Calculated properties

CHGNet 0.3.0 (machine-learned potential) gives tetrataenite (NiFe) (uniaxially strained by +0.75% along [001]) an energy relative to the unstrained structure of 0.099 meV per atom and a tension-positive uniaxial stress of 0.363 GPa.
GGA-PBEsol gives Hf2ZrTiN4 (Cm) (-3% equibiaxial strain in (010)) (remark: doubtful) an energy relative to the unstrained structure of 36.05 meV per atom.
GGA-PBE predicts that eta-AuSn4 (Ccce) (+1.6% equibiaxial strain in (010)) (remark: doubtful) has an energy relative to the unstrained structure of 1.646 meV per atom.
DFT-LDA gives Cs2TeI6 (Fm-3m) (-1% uniaxial strain along [111]) an energy relative to the unstrained structure of 0.377 meV per atom and a tension-positive uniaxial stress of -0.274 GPa.
r²SCAN gives TaVN2 (P-6) (uniaxially strained by +0.75% along [1-100]) an energy relative to the unstrained structure of 0.680 meV per atom and a tension-positive uniaxial stress of 3.053 GPa.
PET-OMAD-S (machine-learned potential) predicts that La-123 (La-123) (uniaxially strained by +3% along [001]) has an energy relative to the unstrained structure of 4.052 meV per atom and a tension-positive uniaxial stress of 3.115 GPa.
SevenNet-l3i5 (machine-learned potential) gives LuScSi2O7 (C2) (-2.25% uniaxial strain along [100]) an energy relative to the unstrained structure of 4.297 meV per atom and a tension-positive uniaxial stress of -4.915 GPa.
PBE+D3(BJ) gives In4GaP2Sb3 (R3m) (uniaxially strained by +2.4% along [0001]) an energy relative to the unstrained structure of 4.376 meV per atom and a tension-positive uniaxial stress of 1.938 GPa.
PET-OMat-S (machine-learned potential) predicts that MnFe2Al (I4/mmm) ((100) biaxial strain, ε∥ = +2%, ε⊥ = 0) has an energy relative to the unstrained structure of 12.21 meV per atom and a mean biaxial stress (tension positive) of 7.459 GPa.
GGA-PBEsol gives CrAlB3 (Cm) (-1% equibiaxial strain in (001)) an energy relative to the unstrained structure of 3.151 meV per atom and a mean biaxial stress (tension positive) of -5.574 GPa.
rev-vdW-DF2 predicts that BiSb3Se2Te4 (Cm) (uniaxially strained by +2.25% along [010]) has an energy relative to the unstrained structure of 2.560 meV per atom and a tension-positive uniaxial stress of 1.102 GPa.
GGA-PBE gives RuCuAl4 (P4/nmm) (-2% equibiaxial strain in (001)) (remark: doubtful) an energy relative to the unstrained structure of 5.994 meV per atom.
PET-MAD-S 1.6 (machine-learned potential) gives GeSiO4 (C2) (+1.5% equibiaxial strain in (001)) an energy relative to the unstrained structure of 1.533 meV per atom and a mean biaxial stress (tension positive) of 1.068 GPa.
PBE+D3(BJ) predicts that BiSbS3 (R3m) (uniaxially strained by +1.5% along [1-100]) has an energy relative to the unstrained structure of 1.194 meV per atom and a tension-positive uniaxial stress of 1.109 GPa.
PBE+D3(BJ) gives Cd4Te3Se (P-43m) (-3% equibiaxial strain in (111)) an energy relative to the unstrained structure of 12.91 meV per atom and a mean biaxial stress (tension positive) of -2.090 GPa.
PET-OMAD-S+D3(BJ) (machine-learned potential) gives Ruddlesden-Popper Ba2ZrO4 (I4/mmm) (uniaxially strained by -1.5% along [110]) an energy relative to the unstrained structure of 1.880 meV per atom and a tension-positive uniaxial stress of -2.499 GPa.